Simulation summary

[DFT (r2SCAN)] InGaZnO4 in the amorphous state, O atom (bonded to 1 In, 1 Ga and 1 Zn; 3.83 Å from the defect) at interstitial H (charge -1; as H on metal; nearest metals Ga at 1.6 Å, Zn at 1.8 Å, Zn at 2.9 Å, Ga at 3.1 Å and Zn at 3.5 Å) (remark: such values missed their lab check; a learned potential made the glass; usually not the lowest form at this charge; includes a lasting rearrangement of the glass): oxygen-17 quadrupolar coupling C_Q = 4.99 MHz, electric-field-gradient (EFG) asymmetry η = 0.32